Computed values

## IrCa2Si2 (space group C2/m, monoclinic)
r²SCAN results
mean ε2 over 800–2500 nm (interband only, no Drude term): 17

## Hf3Zr3FeSn2 (space group P-62m)
r²SCAN results
net spin moment: 0.11 μ_B/atom

## defect chalcopyrite Ga2CoS4
r2SCAN shifted to the HSE06 gap results
lowest photon energy with direct absorption coefficient α_dir ≥ 1 μm⁻¹: 3.26 eV
calculated absorption onset energy minus bandgap: 0.16 eV
lowest photon energy with direct absorption coefficient α_dir ≥ 10 μm⁻¹: 3.41 eV
direct optical absorption coefficient α at λ = 589 nm: 0.00 per μm
maximum theoretical PV efficiency for a 0.5-micrometer-thick absorber (direct absorption only): 2.3 %

## Sc6FeAs2 (space group P-62m)
r²SCAN results
volume dependence of the magnetic moment, ∂ln m/∂ln V: 1.87
K: 81.0 GPa

## Sr3Rh2Zn9 (space group Immm)
r²SCAN results
N(E_F): 0.45 per eV per atom

## Ba3Pt2Ag2Zn4 (space group P-3m1)
r²SCAN results
plasma energy: 3.82 eV
RMS Fermi velocity: 6.52 ×10⁵ m/s
interconnect figure of merit ρλ: 24.1 ×10⁻¹⁶ Ω m²
plasma frequency along the direction where it is lowest: 2.79 eV
maximum plasma energy ħω_p: 4.25 eV
ρ_0λ along the best axis: 19.4 ×10⁻¹⁶ Ω m²

## HgCs3Br6 (space group Cmc21, orthorhombic)
r2SCAN+rVV10 results
plasma energy: 2.13 eV
RMS Fermi velocity: 12.6 ×10⁵ m/s
interconnect figure of merit ρλ: 137 ×10⁻¹⁶ Ω m²
plasma frequency along the direction where it is lowest: 0.00 eV
maximum plasma energy ħω_p: 3.68 eV
ρ_0λ along the best axis: 45.6 ×10⁻¹⁶ Ω m²

## Mn3Sr4Ge3O15 (space group P63/m, hexagonal)
r2SCAN+U results
ħω_p (intraband, unscreened): 0.74 eV
lowest bare plasma energy over all polarisations: 0.63 eV
lowest plasmon frequency: 0.71 eV
optical transparency window width ΔE above the plasmon: 0.99 eV
solar absorptance α_s (opaque): 88 %
luminous transmittance of a 10 nm thick film: 91 %

## V4GeC2P (space group P-6m2, hexagonal)
r²SCAN results
zz component of the P electric-field-gradient tensor in its principal axis system: -3.61 ×10²¹ V/m²
asymmetry parameter of the electric field gradient at P: 0.00

## TaY3N4 (space group Cmmm, orthorhombic)
r²SCAN results
elastic constant C44: 144 GPa
elastic constant C55: 169 GPa
elastic constant C66: 145 GPa

## Au5Pd6As (space group Immm, orthorhombic)
r²SCAN results
zz component of the As electric-field-gradient tensor in its principal axis system: 7.18 ×10²¹ V/m²
asymmetry parameter of the electric field gradient at As: 0.10
absolute value of the nuclear quadrupole coupling constant of arsenic: 54.0 MHz
highest nuclear quadrupole resonance frequency of arsenic: 27.1 MHz

## Ti2Rh2Au (space group P4/mbm)
r²SCAN results
zz component of the Ti electric-field-gradient tensor in its principal axis system: 3.60 ×10²¹ V/m²
asymmetry parameter of the electric field gradient at Ti: 0.39
absolute value of the nuclear quadrupole coupling constant of titanium: 21.5 MHz
highest nuclear quadrupole resonance frequency of titanium: 4.54 MHz
zz component of the Rh electric-field-gradient tensor in its principal axis system: -3.90 ×10²¹ V/m²
asymmetry parameter of the electric field gradient at Rh: 0.77

## C16H18FN (space group C2, monoclinic)
r2SCAN+rVV10 results
calculated electronic band gap: 2.70 eV

## BiAg2LaS4 (space group P2/m, monoclinic)
r²SCAN results
B_0: 63 GPa

## NbLiTeO6 (space group R3, rhombohedral)
r²SCAN results
zz component of the Li electric-field-gradient tensor in its principal axis system: 0.133 ×10²¹ V/m²
asymmetry parameter of the electric field gradient at Li: 0.00
absolute value of the nuclear quadrupole coupling constant of lithium: 0.129 MHz
highest nuclear quadrupole resonance frequency of lithium: 0.065 MHz
zz component of the Nb electric-field-gradient tensor in its principal axis system: -0.44 ×10²¹ V/m²
asymmetry parameter of the electric field gradient at Nb: 0.00

## RuMg2YbH8 (space group P-3m1, trigonal)
r²SCAN results
zz component of the Mg electric-field-gradient tensor in its principal axis system: -0.46 ×10²¹ V/m²
asymmetry parameter of the electric field gradient at Mg: 0.00
absolute value of the nuclear quadrupole coupling constant of magnesium: 2.20 MHz
highest nuclear quadrupole resonance frequency of magnesium: 0.660 MHz
zz component of the Ru electric-field-gradient tensor in its principal axis system: 0.93 ×10²¹ V/m²
asymmetry parameter of the electric field gradient at Ru: 0.00

## C16H18NO3P (space group P-1, triclinic)
r2SCAN+rVV10 results
H–N nearest-neighbor distance: 1.03 angstrom
C–H nearest-neighbor distance: 1.08 angstrom
distance between nearest carbon atoms: 1.39 angstrom
C–O nearest-neighbor distance: 1.39 angstrom
P–O nearest-neighbor distance: 1.47 angstrom

## Al3GaCu4Y2 (space group P-4m2, tetragonal)
r²SCAN results
hyperbolic spectral bandwidth Δ(ħω): 0.00 eV
mean ε2 over 800–2500 nm (interband only, no Drude term): 29

## NbCuO3F (space group P-1, triclinic)
r²SCAN results
net spin moment: 0.00 μ_B/atom

## Co4MoTa (space group P-3m1, trigonal)
r²SCAN results
per-atom electron population of the occupied Ta(5d) states: 4.2
occupied Ta 5d band centre relative to E_F: -2.48 eV
per-atom electron population of the occupied Mo(4d) states: 5.4
occupied Mo 4d band centre relative to E_F: -2.48 eV
per-atom electron population of the occupied Co(3d) states: 7.7
occupied Co 3d band centre relative to E_F: -2.86 eV

## LuB4 (space group P4/mbm, tetragonal)
r²SCAN results
λ at the reflectance dip: 510 nm
reflectance at the dip minimum: 28 %

## Nb2Cs5S4Br9 (space group Immm, orthorhombic)
r2SCAN+rVV10 results
pressure derivative of the band gap: -86.0 meV/GPa
calculated bandgap volume deformation potential α_V: 1.36 eV
calculated dE_g^dir/d ln V: 1.36 eV
K: 15.8 GPa

## RhNiLaCa (space group Amm2, orthorhombic)
r²SCAN results
plasma energy: 1.74 eV
RMS Fermi velocity: 3.36 ×10⁵ m/s
interconnect figure of merit ρλ: 59.5 ×10⁻¹⁶ Ω m²
plasma frequency along the direction where it is lowest: 1.28 eV
maximum plasma energy ħω_p: 2.24 eV
ρ_0λ along the best axis: 40.2 ×10⁻¹⁶ Ω m²

## Ba3Ag2N (space group C2/c)
r²SCAN results
plasma energy: 1.56 eV
RMS Fermi velocity: 2.75 ×10⁵ m/s
interconnect figure of merit ρλ: 58.9 ×10⁻¹⁶ Ω m²
plasma frequency along the direction where it is lowest: 1.29 eV
maximum plasma energy ħω_p: 1.85 eV
ρ_0λ along the best axis: 40.7 ×10⁻¹⁶ Ω m²

## C9H9ClO3 (space group P21, monoclinic)
r2SCAN+rVV10 results
avg. Bader vol. (C): 9.2 Å³
avg. Bader vol. (H): 5.8 Å³
avg. Bader vol. (O): 16.1 Å³
avg. Bader vol. (Cl): 31.0 Å³

## Ta2Sc3C4 (space group C2/m, monoclinic)
r²SCAN results
V/N: 13.5 Å3/atom

## VS2Cl2 (space group C2/m)
HSE results
calculated direct band gap: 2.66 eV

## BiCa5P2 (space group I4/mcm, tetragonal)
r2SCAN+rVV10 results
B_0: 44 GPa

## Ta2Rh2In (space group I4/mmm)
r²SCAN results
density of states at the Fermi energy including spin-orbit interaction: 0.72 per eV per atom

## Zn4Pd15Nb (space group P4/mmm, tetragonal)
r²SCAN results
real part of the dielectric function at 633 nm: -7.3
imaginary permittivity ε″ at 633 nm: 25

## AgSO4 (space group P-1, triclinic)
r²SCAN results
energy above the convex hull: 0.0 meV atom⁻¹
cohesive energy: 3.87 eV/atom
theoretical density: 4.13 g cm⁻³

## BaPt2Ge2 (space group C2/m)
r²SCAN results
Ba 5d contribution to N(E_F) in states per eV per Ba atom: 0.21
Pt 5d contribution to N(E_F) in states per eV per Pt atom: 0.23
Ge 4s contribution to N(E_F) in states per eV per Ge atom: 0.058
Ge 4p contribution to N(E_F) in states per eV per Ge atom: 0.31